DFT results

gas-phase abstraction pathway from SiH(CH3)3 + H to SiH(CH2)(CH3)2 + H2
functional: ωB97M-V//ωB97X-D3(BJ)
remark: this method missed its lab check on activation energies
ΔH‡ (298 K, doublet path, vs. separated reactants): 36.8 kJ mol⁻¹